formula & case & theory & remark & quadrupole coupling C_Q of ¹¹⁵In [MHz] \\
\hline
reduced-density amorphous InGaZnO4 (ρ = 5.53 g cm⁻³) & In atom (bonded to 4 O; to 5 O without the defect; 2.80 Å from the defect) at an O vacancy (charge +2; the missing O was bonded to 3 In and 1 Zn; nearest metals In at 2.2 Å, In at 2.4 Å, In at 2.8 Å, In at 3.3 Å and Zn at 3.5 Å) & LAK on r2SCAN geometries & such values missed their lab check, which had only other elements; a learned potential made the glass; includes a lasting rearrangement of the glass & -306 \\